Calculated properties

PBE run on DyBr3 [R-3] (remark: 4f moments left out) finished: net moment = 0.0 μB per atom
r2SCAN+rVV10 run on PrKI6 [P2/m] finished: density = 4.34 g/cm³
r²SCAN run on Bi2RbF7 [P-3m1] finished: net moment = 0.0 μB per atom
DD-r2SCANH with spin-orbit coupling run on InMgKSb2 [I-4m2] finished: computed band gap = 0.6 eV
r²SCAN run on CuMn2F6 [P321] finished: energy of formation = -2.5 eV per atom
r2SCAN+U run on MnNaP2O7 [C2] finished: computed band gap = 0.9 eV
r²SCAN run on EuLaO2S [P3m1] finished: energy of formation = -3.1 eV per atom
r²SCAN run on TiLaAsO6 [P312] finished: volume = 13 Å³ per atom
r²SCAN run on K2Mn3S4 [P2/c] finished: energy of formation = -1.3 eV per atom
r2SCAN+U run on Mn2Ni3TeO8 [R-3m] finished: net moment = 0.3 μB per atom
r²SCAN run on RbMgZr2F11 [Cm] finished: volume = 14 Å³ per atom
r²SCAN run on CaLaF5 [P4/mmm] finished: density = 5.11 g/cm³, energy above competing phases = 71 meV/atom, cohesive energy = 5.81 eV/atom